Simulation summary

* C2 Si2 Ta3 V1 [#6]: DFT-HSE06 density of states within about 0.2 eV of the Fermi energy 0.372 states/eV per atom
* Al3 Mg1 [#139], keeping the VAl3 lattice: AM05 density of states within about 0.2 eV of the Fermi energy 0.343 states/eV per atom, average vF 12.73 10⁵ m/s
* Hf1 Mo1 Nb2 [#123]: rMS-RPBEl density of states within about 0.2 eV of the Fermi energy 1.204 states/eV per atom, average vF 4.236 10⁵ m/s
* A15 Nb3Sn: rev-vdW-DF2 (remark: doubtful: the average over energy may be far from the value at the Fermi level itself, and can even change the other way) density of states within about 0.2 eV of the Fermi energy 1.522 states/eV per atom
* Cu1 Ga1 Ir1 Rh1 [#216]: DFT-PBEsol density of states within about 0.2 eV of the Fermi energy 0.991 states/eV per atom, average vF 3.567 10⁵ m/s, modulus of rigidity (Hill average) 90.64 GPa, isotropic Young's modulus in the Voigt–Reuss–Hill (VRH) scheme 241.5 GPa, elastic stiffness c11 306.7 GPa, elastic stiffness c12 206.4 GPa
* L12 Au3Cu, ε_biax = -2% in the (110) plane: DFT-r2SCAN (remark: doubtful: the k-mesh, or the interpolation on it, may be too coarse) density of states within about 0.2 eV of the Fermi energy 0.289 states/eV per atom, average vF 9.114 10⁵ m/s
* Au1 Cs1 F6 Rb1 [#8], +3% equibiaxial strain in (010), other strain components zero: DFT-r2SCAN (remark: doubtful: the average over energy may be far from the value at the Fermi level itself, and can even change the other way) density of states within about 0.2 eV of the Fermi energy 0.603 states/eV per atom
* Al1 Bi4 In4 P1 [#119]: r²SCAN+SOC density of states within about 0.2 eV of the Fermi energy 0.065 states/eV per atom
* Ag1 Cu4 Pt4 Ti1 [#47], P = 20 GPa: DFT-HSE06 density of states within about 0.2 eV of the Fermi energy 0.301 states/eV per atom
* MgScPt [Cmcm]: rev-vdW-DF2 density of states within about 0.2 eV of the Fermi energy 0.631 states/eV per atom
* Nb7Cr [Cmmm]: DFT-PBEsol density of states within about 0.2 eV of the Fermi energy 1.310 states/eV per atom, modulus of rigidity (Hill average) 21.15 GPa, isotropic Young's modulus in the Voigt–Reuss–Hill (VRH) scheme 61.16 GPa, ν_VRH 0.446, speed of sound (longitudinal, polycrystalline) 4.977 km s⁻¹, isotropic aggregate VS 1.558 km s⁻¹
* Al1 Ga2 Sr2 [#71]: DFT-HSE06 density of states within about 0.2 eV of the Fermi energy 0.515 states/eV per atom, modulus of rigidity (Hill average) 18.09 GPa, isotropic Young's modulus in the Voigt–Reuss–Hill (VRH) scheme 46.47 GPa, ν_VRH 0.284, speed of sound (longitudinal, polycrystalline) 3.875 km s⁻¹, isotropic aggregate VS 2.127 km s⁻¹
* Al3 Ga2 Mg3 Zn1 [#189]: DFT-r2SCAN density of states within about 0.2 eV of the Fermi energy 0.280 states/eV per atom
* HfTi2C2N [P3m1]: SCAN density of states within about 0.2 eV of the Fermi energy 0.200 states/eV per atom
* Hf3Zr [Pmm2]: SOGGA density of states within about 0.2 eV of the Fermi energy 0.858 states/eV per atom, average vF 3.235 10⁵ m/s, directionally averaged bare plasma frequency 4.010 eV, (ρλ)_avg over directions 14.59 10⁻¹⁶ Ω m²
* L12 Pt3Ti [#221]: sX-LDA (remark: doubtful) density of states within about 0.2 eV of the Fermi energy 0.168 states/eV per atom
* Mo2 Nb1 W1 [#123]: DFT-r2SCAN density of states within about 0.2 eV of the Fermi energy 0.453 states/eV per atom, average vF 7.533 10⁵ m/s, directionally averaged bare plasma frequency 7.563 eV, ħω_p,ab 7.573 eV, Drude plasma frequency for light polarized along c 7.544 eV, (ρλ)_avg over directions 8.164 10⁻¹⁶ Ω m²
* Ca1 Ga3 Ir1 [#107], keeping the CaIrSn3 lattice: DFT (LDA) (remark: doubtful: a control may not isolate what it is meant to, or may not be quite as described) density of states within about 0.2 eV of the Fermi energy 0.527 states/eV per atom
* C1 N2 V3 [#38], keeping the Ta3CN2 lattice: TM density of states within about 0.2 eV of the Fermi energy 0.335 states/eV per atom
* Sb1 Sc2 Te1 [#166], keeping the Sc2SbSe lattice: DFT-PBEsol density of states within about 0.2 eV of the Fermi energy 0.444 states/eV per atom, average vF 5.657 10⁵ m/s, directionally averaged bare plasma frequency 4.732 eV, ħω_p,ab 4.789 eV, Drude plasma frequency for light polarized along c 4.616 eV, (ρλ)_avg over directions 14.62 10⁻¹⁶ Ω m²
* Cu2 Ge4 Ti1 W1 [#99]: DFT-PBEsol density of states within about 0.2 eV of the Fermi energy 0.324 states/eV per atom, modulus of rigidity (Hill average) 76.82 GPa, isotropic Young's modulus in the Voigt–Reuss–Hill (VRH) scheme 197.4 GPa, elastic stiffness c11 229.1 GPa, elastic stiffness c12 136.2 GPa, elastic stiffness c13 104.8 GPa
* As1 Zr2 [#139], uniaxially strained by +1% along [001]: mTASK density of states within about 0.2 eV of the Fermi energy 0.501 states/eV per atom
* WAlO4 [Cmmm], +3.6% biaxial strain in the (010) plane: DFT-HSE06 density of states within about 0.2 eV of the Fermi energy 0.066 states/eV per atom, strain energy per atom 45.45 meV per atom, average in-plane normal stress (+ tensile, − compressive) 18.89 GPa
* Au4 Li1 Y1 [#160], keeping the YPdAu4 lattice: DFT-HSE06 density of states within about 0.2 eV of the Fermi energy 0.372 states/eV per atom
* TiNiCuAl [F-43m], +1% biaxial strain in the (001) plane: r²SCAN+rVV10 density of states within about 0.2 eV of the Fermi energy 0.482 states/eV per atom, average vF 3.265 10⁵ m/s, strain energy per atom 1.461 meV per atom, average in-plane normal stress (+ tensile, − compressive) 1.794 GPa
* VWTaRu [F-43m]: MS2 density of states within about 0.2 eV of the Fermi energy 0.704 states/eV per atom
* Mn4 Ru1 Ta1 [#216], ε_biax = -2% in the (111) plane: DFT-r2SCAN density of states within about 0.2 eV of the Fermi energy 0.868 states/eV per atom, strain energy per atom 16.29 meV per atom, average in-plane normal stress (+ tensile, − compressive) -11.05 GPa
* Bi3 Ga1 P4 [#6]: DFT (LDA) density of states within about 0.2 eV of the Fermi energy 0.241 states/eV per atom
* Cu1 Fe2 Ni3 [#123]: DFT (LDA) density of states within about 0.2 eV of the Fermi energy 0.782 states/eV per atom, spin polarization near the Fermi level -32.16 %, largest on-site spin moment 2.407 Bohr magnetons
* Cu2Al [I4/mmm]: DFT-r2SCAN density of states within about 0.2 eV of the Fermi energy 0.226 states/eV per atom, average vF 10.64 10⁵ m/s
* C15b HfNi5: DFT (LDA) density of states within about 0.2 eV of the Fermi energy 1.125 states/eV per atom, largest on-site spin moment 0.000 Bohr magnetons
* Ge1 Hf2 [#140], uniaxially strained by -1% along [110]: DFT-HSE06 density of states within about 0.2 eV of the Fermi energy 0.351 states/eV per atom, strain energy per atom 1.407 meV per atom, uniaxial stress (tension positive) -2.126 GPa